DFT results

TiGeSe4 (Cmc21) by r²SCAN+rVV10 → mean Bader basin volume (Ti) 9.8 Å³, mean Bader basin volume (Ge) 16.4 Å³, mean Bader basin volume (Se) 27.8 Å³